First-principles data

formula & symmetry & case & method & remark & result \\
\hline
BaPt$_2$In intermetallic & P6$_3$/mmc & - & optPBE-vdW & doubtful & density of states N(E) averaged over approximately E$_F$ ± 0.2 eV 0.408 states/eV per atom \\
Y$_8$Si$_5$As & I$\bar{4}$ & neutral vacant Si site (site 1 of 2), vs. pure elements, 28 atoms/cell & DFT (PBEsol) & - & E$_{form}$ 2.6 eV \\
Ag$_{12}$Zn$_3$Al intermetallic & P4/mmm & neutral C interstitial, vs. pure elements, 32 atoms/cell & r2SCAN-L & doubtful: it includes the strain energy of another functional's geometry & E$_{form}$ 3.2 eV \\
magnesium tin arsenide (MgSn$_2$As$_2$) & R$\bar{3}$m & (11$\bar{2}$0) surface, 8.1 Å slab & rVV10 & - & density of states N(E) averaged over approximately E$_F$ ± 0.2 eV 0.195 states/eV per atom \\
AsSeCl & - & neutral vacant Cl site in a sheet, calculated in a cell of 36 atoms & DFT (LDA) & doubtful & total magnetization of the cell 0.489 μ_B; highest spin moment of any atom 0.075 μ_B \\
titanium gallium germanide (Ti$_4$GaGe$_7$) & C2 & substitutional Si impurity at the Ge site (site 1 of 5), on 1 of 28 sublattice sites & hybrid DFT (HSE06) & - & density of states N(E) averaged over approximately E$_F$ ± 0.4 eV 0.210 states/eV per atom \\
VPd & Pnma & (110) surface, 9.8 Å film & DFT (r2SCAN) & doubtful & net spin moment 0.6 μ_B/atom \\
InAlS3 & R3c & - & GW (G0W0@PBE) & - & computed E$_{gap}$ 2.4 eV \\
Fe$_2$Co$_5$Ni$_5$ intermetallic & C2/m & - & DFT (PBEsol) & - & average nearest-neighbor distance around Ni (CN = 12) 2.460 angstrom \\
In$_2$SeS & - & neutral vacant In site (next to 1 In, 2 S and 1 Se) in a sheet, calculated in a cell of 32 atoms & hybrid DFT (HSE06) & doubtful & ionization potential 6.4 eV \\
GeSi7 & P1 & neutral Si vacancy (site 1 of 14), 32-atom cell & hybrid DFT (HSE06) & - & computed HOMO-LUMO energy gap ΔE$_{HL}$ 0.000 eV \\
Ca4InSb & P4/mmm & Cd substituting for Sb, 1 in 4 & DFT (PBEsol) & - & substitutional energy 2.7 eV \\
La3N2S & P-3m1 & neutral S vacancy, 24-atom cell, from the pure elements & SevenNet-0 (machine-learned potential) & - & E$_{form}$ 4.2 eV \\
Li2RaSnSe4 & I-42m & (100) surface, 10.7 Å film & hybrid DFT (HSE06) & - & conduction band minimum below the vacuum level 3.6 eV \\
cesium potassium palladium hydride (CsKPdH$_4$) & I$\bar{4}$m2 & (100) surface, 15.2 Å slab & HISS+SOC & - & conduction band minimum below the vacuum level 1.6 eV \\
ZrGe5N8 & I-4 & - & PET-MAD-S 1.6 (machine-learned potential) & doubtful: the cell and its end members may not have kept one structure & enthalpy of mixing ΔH$_{mix}$ from the I$\bar{4}$3d end members Zr$_3$N$_4$ and Ge$_3$N$_4$ 91.13 meV/atom \\